Calculations on the reaction Ru(EtCp)* + H2 → RuH* + EtCpH on O-Ru(EtCp)*-modified a-TiO<sub>2</sub> (4.1 OH per square nanometre), the chemisorbed product of O-H* + Ru(EtCp)(NC4H4) → O-Ru(EtCp)* + pyrrole (1.46 nm² slab cell, gas phase at 10 Pa) with transition-state theory on rev-vdW-DF2//r2SCAN+rVV10 (remark: not checked against measurements; from a constrained structure, not a true saddle; one patch of a glass that a learned potential made; with estimated vibrations) yield an Arrhenius activation energy of the reaction from the adsorbed state at 250 °C of 1.57 eV, a log10 of the forward rate constant from the adsorbed state (s⁻¹) at 250 °C of -0.7 and a log10 γ (γ = reaction probability per collision) at 250 °C of -15.2.

Calculations on the reaction Mo(cht)(CO)3 → Mo(cht)(CO)2* + CO* (and then CO leaves to the gas; Mo(cht)(CO)3 = tricarbonyl(cycloheptatriene)molybdenum) at a full inhibitor layer of ethanol (bound by EtOH → C2H5O* + ½ H2; 6.7 per nm²), less one molecule per cell, on clean TiN (100) facet (1.78 nm² slab cell, gas phase at 10 Pa) with transition-state theory on r2SCAN+rVV10 (remark: not checked against measurements; from a constrained structure, not a true saddle; with estimated vibrations) yield an Arrhenius activation energy of the reaction from the adsorbed state at 250 °C of 1.62 eV, a base-10 logarithm of the Arrhenius A factor for reaction from the adsorbed precursor state in s⁻¹ at 250 °C of 10.8, a log10 of the forward rate constant from the adsorbed state (s⁻¹) at 250 °C of -4.7, a log10(k<sub>rev</sub>/s⁻¹) at 250 °C of 7.7 and a log10 γ (γ = reaction probability per collision) at 250 °C of -17.4.

Calculations on the reaction C4H7O2* + H2O → nPrCOOH + OH* at a full inhibitor layer of butanoic acid (bound by nPrCOOH → C4H7O2* + ½ H2; 6.3 per nm²) on bare Ru(0001) (1.57 nm² cell, gas at 10 Pa) with transition-state theory on optB88-vdW//r2SCAN+rVV10 (remark: r2SCAN+rVV10 missed its lab check on layers' densities and losses; includes a rearrangement of the surface; the saddle may be that of another motion) yield an Arrhenius activation energy of the reaction from the adsorbed state at 250 °C of 1.13 eV and a log10 of the forward rate constant from the adsorbed state (s⁻¹) at 250 °C of 2.4.

With transition-state theory on optB88-vdW//r2SCAN+rVV10, we obtain for the reaction O-H* + InMe3 → O-InMe2* + CH4 (InMe3 = trimethylindium) at a full inhibitor layer of (dimethylamino)trimethylsilane (bound by SiMe3(NMe2) + H* → SiC3H9* + C2H7N; 2.5 per nm²), less one molecule per cell, on amorphous HfO<sub>2</sub> film surface with an areal OH density of 6.7/nm² (1.19 nm² slab cell, gas phase at 10 Pa) (remark: not checked against measurements; one patch of a glass that a learned potential made; with estimated vibrations) an Arrhenius activation energy of the reaction from the adsorbed state at 250 °C of 0.82 eV, a log10 of the forward rate constant from the adsorbed state (s⁻¹) at 250 °C of 5.3, a log10(k<sub>rev</sub>/s⁻¹) at 250 °C of 3.0 and a log10 γ (γ = reaction probability per collision) at 250 °C of -3.2.

Calculations on the reaction C2F3O2* + H2 → CF3COOH + H* at a full inhibitor layer of CF3COOH (bound by CF3COOH + OH* → C2O2F3* + H2O; 3.4 per nm²) on amorphous SiO2 with 4.1 OH per nm² (1.45 nm² cell, gas at 10 Pa) with transition-state theory on ωB97M-V//r2SCAN+rVV10 (remark: r2SCAN+rVV10 missed its lab check on layers' densities and losses; one patch of a glass that a learned potential made; the slab has a lower form) yield an Arrhenius activation energy of the reaction from the adsorbed state at 250 °C of 2.10 eV, a log10 of the forward rate constant from the adsorbed state (s⁻¹) at 250 °C of -10.7, a log10(k<sub>rev</sub>/s⁻¹) at 250 °C of -1.0 and a log10 γ (γ = reaction probability per collision) at 250 °C of -23.1.

With transition-state theory on r2SCAN+rVV10, we obtain for the reaction Ru(EtCp)2 → C14H17Ru* + H* (by C-H scission; Ru(EtCp)2 = bis(ethylcyclopentadienyl)ruthenium) at a full inhibitor layer of octylphosphonic acid (bound by OctPO3H2 → PC8H18O3* + ½ H2; 5.4 per nm²), less one molecule per cell, on clean copper (111) surface (1.48 nm² slab cell, gas phase at 10 Pa) (remark: not checked against measurements; from a constrained structure, not a true saddle; the inhibitors move aside, over an unknown barrier; the reference layer relaxed to a lower form; with estimated vibrations) an Arrhenius activation energy of the reaction from the adsorbed state at 250 °C of 3.37 eV, a base-10 logarithm of the Arrhenius A factor for reaction from the adsorbed precursor state in s⁻¹ at 250 °C of 13.9, a log10 of the forward rate constant from the adsorbed state (s⁻¹) at 250 °C of -18.6 and a log10 γ (γ = reaction probability per collision) at 250 °C of -33.0.

With transition-state theory on rev-vdW-DF2//r2SCAN+rVV10, we obtain for the reaction Mo(C6H6)2 → C12H11Mo* + H* (by C-H scission) at a full inhibitor layer of aniline (bound by aniline → C6H6N* + ½ H2; 2.7 per nm²) on bare W(110) (1.48 nm² cell, gas at 10 Pa) (remark: not checked against measurements; the inhibitors move aside, over an unknown barrier; with estimated vibrations) an Arrhenius activation energy of the reaction from the adsorbed state at 250 °C of 1.01 eV, a log10 of the forward rate constant from the adsorbed state (s⁻¹) at 250 °C of 2.2 and a log10(k<sub>rev</sub>/s⁻¹) at 250 °C of 3.8.

Calculations on the reaction Ge-H* + Ru(tmm)(CO)3 → Ge-Ru(CO)3(tmm·H)* (Ru(tmm)(CO)3 = tricarbonyl(trimethylenemethane)ruthenium) on Si<sub>0.5</sub>Ge<sub>0.5</sub>(100) with OH on each dimer's Si and H on its Ge, on alternate sides of the row (1.22 nm² slab cell, gas phase at 10 Pa) with transition-state theory on HSE06-D3(BJ)//r2SCAN+rVV10 (remark: r2SCAN+rVV10 missed its lab check on sticking probabilities; one random arrangement of the alloy) yield an Arrhenius activation energy of the reaction from the adsorbed state at 250 °C of 1.60 eV, a log10 of the forward rate constant from the adsorbed state (s⁻¹) at 250 °C of -2.6, a log10(k<sub>rev</sub>/s⁻¹) at 250 °C of -5.5 and a log10 γ (γ = reaction probability per collision) at 250 °C of -14.7.